## Ba4Sr8Mg3In [I4mm]
HISS+SOC results
remark: doubtful: it includes the strain energy of another functional's geometry
excess enthalpy over a mechanical mixture of P4mm BaSr2Mg and P4mm BaSr2In: -6.121 meV per atom

## Ba2Sr4MgIn [P4mm]
PET-OMat-S (machine-learned potential) results
excess enthalpy over a mechanical mixture of P4mm BaSr2Mg and P4mm BaSr2In: 5.188 meV per atom